First-principles data

Task: estimate the DFT-r2SCAN result for hexagonal Mn3Pt in P6_3/mmc.
Answer: density of states within about 0.2 eV of the Fermi level 0.478 states/eV per atom

Q: What does DFT-PBEsol give for HgAlGaSe2Te2 in C2 (remark: doubtful)?
A: The electron effective mass is 0.13 electron masses.